MgHgZnS3 (space group Imm2), (010) surface, 6.0 Å film; HSE06 hybrid DFT; electron affinity (EA): 3.61 eV
BaGa$_4$Mg$_6$ (space group P-6m2), neutral magnesium monovacancy (V$_{Mg}$) (12-fold site), simulation box of 33 atoms; MS1; electronic DOS in a window of about ±0.4 eV centered on the Fermi energy: 0.329 states/eV per atom
InO$_3$Si (space group P-31m), (11-20) surface plane, 4.8 Å thick; HSE06 hybrid DFT; calculated smallest direct gap: 3.855 eV
IrB (space group Cmcm); HSE06 hybrid DFT (remark: doubtful: it includes the strain energy of another functional's geometry); formation energy per atom: -0.33 eV atom⁻¹
Sb6Se2Te7 (space group Cm); r2SCAN+D3(BJ); lattice parameter along the a axis: 20.54 Å; unit-cell parameter b: 4.223 Å; lattice parameter c: 14.10 Å
HgIn$_2$Te$_2$ (space group P-1), cadmium atom occupying an indium lattice site (Cd$_{In}$) (next to 2 Hg and 4 Te), substitution level 1/12; r2SCAN meta-GGA; lattice parameter along the a axis: 4.312 Å; unit-cell parameter b: 6.139 Å; lattice parameter c: 11.74 Å; avg. dopant–NN distance (6 neighbors): 2.983 Å; atomic volume change ΔΩ/Ω$_0$: -0.238 %
AlAsGa$_2$Se$_3$ (space group Cm), (010) surface plane, 9.7 Å thick; GGA-PBEsol (remark: doubtful: the cell's symmetry or starting geometry may have kept it from a lower structure); ionization energy: 5.24 eV
SrS3, (100) film, about 13 Å thick, with Te for the outermost S; BEEF-vdW; ionization energy: 5.36 eV
imiterite (Ag2HgS2) (space group P21/c), (010) surface, 15.7 Å film; HSE06 hybrid DFT; calculated band gap: 1.58 eV
AgHg2AlTe4 (space group I-42m), Pt substituting for Ag, 1 in 4; MACE-MPA-0+D3(BJ) (machine-learned potential); substitution energy E$_{sub}$: 0.66 eV
Rh$_2$Ta$_3$V$_3$ (space group R32), neutral tantalum-on-rhodium antisite defect (Ta$_{Rh}$), pure-element reservoirs, 32-atom supercell; r2SCAN meta-GGA; defect formation enthalpy ΔH$_f$: 1.74 eV
Cr$_2$Fe$_5$ (space group I4/mmm); MEAM (force field); elastic stiffness constant C$_{44}$: 109.5 GPa; Poisson's ratio ν$_H$ in the Hill approximation: 0.290; longitudinal sound speed in the polycrystalline material: 6.151 km s⁻¹; S-wave velocity of the polycrystalline material: 3.347 km s⁻¹; Debye temperature from elastic wave velocities: 488.4 K
AlCaSi (space group I4$_1$md); MVS; electronic DOS in a window of about ±0.2 eV centered on the Fermi energy: 0.304 states/eV per atom
InAl4N5 (space group I-4); GGA-PBEsol; electron effective mass m*: 0.26 mₑ
In$_5$Pd$_{11}$ (space group P2/m), neutral palladium monovacancy (V$_{Pd}$) (site 2 of 7), simulation box of 32 atoms; r2SCAN meta-GGA; mean outward displacement of first-shell atoms from the defect site: -0.028 Å; largest displacement magnitude among host-lattice atoms: 0.073 Å
NbRh$_3$Ti$_2$ (space group P4/mmm), (110) surface plane, 4.1 Å thick; r2SCAN+SOC; work function Φ: 4.22 eV
Al$_4$Nb$_2$Ni$_3$Ru$_3$ (space group P1), neutral ruthenium-on-nickel antisite defect (Ru$_{Ni}$) (site 2 of 3), simulation box of 36 atoms; r2SCAN+rVV10; electronic DOS in a window of about ±0.4 eV centered on the Fermi energy: 0.493 states/eV per atom
F$_6$RhZn (space group R-3), (10-10) surface plane, 7.2 Å thick; HSE06 hybrid DFT; net spin moment: 0.12 μB/atom
Ge$_3$NiSr (space group I4mm); PET-OMat-S (machine-learned potential); formation energy per atom: -0.46 eV atom⁻¹
C$_5$Hf$_6$ (space group R-3m), niobium atom occupying a hafnium lattice site (Nb$_{Hf}$) (site 2 of 3), substitution level 1/18; rMS-RPBEl (remark: doubtful: it includes the strain energy of another functional's geometry); substitution energy E$_{sub}$: 0.72 eV
GeLi$_2$S$_4$Zn (space group C2); HSE06 hybrid DFT; median energy of optical excitations: 7.553 eV
As$_2$Ga$_2$In$_3$Sb$_3$ (space group R3m); PET-OMat-S (machine-learned potential); atomic volume: 31.2 Å³ per atom
HgSb$_2$ (space group P-3m1), bismuth atom occupying an antimony lattice site (Bi$_{Sb}$), with 16.7% bismuth; TM; electronic DOS in a window of about ±0.4 eV centered on the Fermi energy: 0.362 states/eV per atom
YZrCo2 (space group P4/mmm); GGA-PBEsol; lattice parameter along the a axis: 3.194 Å; lattice parameter c: 6.568 Å; mass density: 7.387 g/cc; average nearest-neighbor distance ⟨d$_{NN}$⟩: 2.738 Å; shortest interatomic contact: 2.678 Å